Simulation summary

With r2SCAN, we obtain for YRhSi (P4/nmm) a mean imaginary part of the interband dielectric function from 800 to 2500 nm of 30.